Simulation summary

TiPtSi(001) slab (space group #62), thickness t = 3.7 Å | PET-OMat-S (machine-learned potential) | specific surface energy 1.96 J m⁻²